Simulation summary

According to MACE-MPA-0 (machine-learned potential), neutral v_Ir in La₂MnIr₃ (R-3m) (24-atom cell, from the pure elements) has a defect formation enthalpy ΔH_f of 2.3 eV.
According to DFT (LDA), neutral v_La in LaZrGe (P4/nmm) (24-atom cell, from the pure elements) (remark: doubtful: it includes the strain energy of another functional's geometry) has a defect formation enthalpy ΔH_f of 3.2 eV.
At the DFT-HSE06 level, neutral v_Sn in CuSnBiSe₃ (P2₁/m) (24-atom cell, from the pure elements) (remark: doubtful: it includes the strain energy of another functional's geometry) shows a defect formation enthalpy ΔH_f of 0.9 eV.
According to r²SCAN+SOC, neutral Ta_Cu (site 2 of 2) in KCu₂TaSe₄ (Pm) (32-atom cell, from the pure elements) (remark: doubtful: it includes the strain energy of another functional's geometry) has a defect formation enthalpy ΔH_f of 1.4 eV.